r2SCAN+rVV10 gives SnGeS₃(010) surface [P2₁/c] (top layer S, then Sn) a surface energy of 0.27 J/m^2.
r²SCAN predicts that tetragonal TiSrO₃(101) surface [I4/mcm] (top layer half a plane of SrO₃, then Ti, SrO₃ and Ti) has a surface energy of 1.40 J/m^2.
r²SCAN predicts that melilite-type V₂ZnNa₂O₇(001) surface (top layer 2 Na, then 2 O) has a surface energy of 0.28 J/m^2.
r²SCAN gives the (0001) surface of YRh4Ga2Al [R-3m] (ending in half a plane of Y over Rh) a surface energy of 1.54 J/m^2.
r²SCAN gives the (110) surface of CaAg4 [I4/m] (ending in Ag over Ag and Ca) a surface energy of 0.98 J/m^2.
r²SCAN predicts that chalcopyrite ZnGeN₂(101) surface (top layer half a plane of N, then Zn) has a surface energy of 2.77 J/m^2.
r2SCAN+U gives β-CrPO₄(112) surface (top layer O, then O) a surface energy of 1.07 J/m^2.
r²SCAN predicts that the (110) surface of RuRhGa2 [Fm-3m] (ending in RuRhGa2 over RuRhGa2) has a surface energy of 1.83 J/m^2.
r²SCAN gives ZrSi2-type HfGe₂(001) surface (top layer HfGe₂, then HfGe₂) a surface energy of 1.15 J/m^2.
r2SCAN+rVV10 predicts that K₃BS₃(001) surface [P2₁/c] (top layer K, then KS) has a surface energy of 0.25 J/m^2.
r²SCAN gives KClO₃(100) surface [Pnma] (top layer O, then Cl) a surface energy of 0.12 J/m^2.
r²SCAN gives FeMnGe(001) surface [Pmmn] (top layer Mn, then Ge) a surface energy of 1.04 J/m^2.
r²SCAN gives L21 MnNi₂Sb(111) surface (top layer half a plane of Sb, then Ni) a surface energy of 1.27 J/m^2.
r²SCAN predicts that the (111) surface of YbSe2 [P4/nmm] (ending in Yb over Se) has a surface energy of 0.48 J/m^2.
r²SCAN gives VY₆O₁₂(213̄4) surface [R3̄] (top layer VY6O12, then VY6O12) a surface energy of 0.94 J/m^2.
r²SCAN predicts that SrSi₂(210) surface [P4₃32] (top layer Si, then Si and Si) has a surface energy of 0.80 J/m^2.